Calculated properties

compound & space group & case & theory & result \\
\hline
trigonal La$_2$Fe$_3$ & P$\bar{3}$m1 & molybdenum incorporated on the iron sublattice (6-fold site), 1 in 18 & PET-OMat-S (machine-learned potential) & ΔE$_{sub}$ 0.49 eV \\
tetragonal RuRh$_2$Pd (1 1 0) surface & P4/mmm & 5.7 Å film & HSE06 & workfunction 4.97 eV \\
orthorhombic La$_2$PdCu$_3$Sn$_4$ & C222 & antimony incorporated on the tin sublattice (site 2 of 3), 1 in 12 & SevenNet-0 (machine-learned potential) & ΔE$_{sub}$ -0.04 eV \\
tetragonal FeAlSi & I4mm & neutral iron vacancy, 27-atom cell, from the pure elements & r2SCAN & formation enthalpy 2.16 eV \\
trigonal LaIrSbO$_6$ & P312 & neutral oxygen self-interstitial, 27-atom cell, from the pure elements & r2SCAN+D3(BJ) & formation enthalpy 0.79 eV \\
tetragonal ScNiC$_2$ & P4/nmm & - & r2SCAN & mean atomic volume 10.2 A^3/atom \\
monoclinic Mg$_2$Zn$_4$Se$_3$Te$_3$ & Cm & neutral tellurium antisite on the selenium site (site 3 of 3), 36-atom cell, from the pure elements & PBEsol & formation enthalpy 0.59 eV \\
trigonal Ba$_3$Mg$_5$ZnSb$_6$ & P31m & - & r2SCAN & E$_f$ -0.90 eV/atom \\
tetragonal CaCu$_2$O$_2$ & I4$_1$/amd & - & HSE06 & E$_f$ -1.48 eV/atom \\
rhombohedral CaTlSCl & R3m & - & r2SCAN+rVV10 & calculated band gap 2.82 eV \\
tetragonal Ta$_5$Mo$_4$ (1 0 1) surface & I4/mmm & 12.1 Å film & r2SCAN+SOC & workfunction 3.82 eV \\
Ta2NbIr & P42/mmc & neutral Nb-on-Ir antisite, 32-atom cell & PBEsol & mean density of states in a window of roughly ±0.4 eV centred on E$_F$ 0.666 states/eV per atom \\
trigonal TiWN$_2$ & P3m1 & - & r2SCAN & E$_f$ -0.81 eV/atom \\
tetragonal HfIr$_8$ & I4/mmm & - & r2SCAN & E$_f$ -0.27 eV/atom \\
orthorhombic MgB$_4$ & Pnma & copper incorporated on the magnesium sublattice, 1 in 8 & PBEsol & ΔE$_{sub}$ 1.86 eV \\
orthorhombic ordered Ge$_{0.4}$Si$_{0.6}$C & Imm2 & - & LDA & mean density of states in a window of roughly ±0.4 eV centred on E$_F$ 0.128 states/eV per atom \\